compound	space group	measured	method	result
AgBiTe2	R-3m	AgBiTe2 (rocksalt (B1), Fm-3m): band gap = 0.3 eV	HSE06 with spin-orbit coupling	calculated VBM–CBM gap 0.14 eV
CsSrSb	P4/nmm	-	HSE	calculated lowest direct bandgap 2.06 eV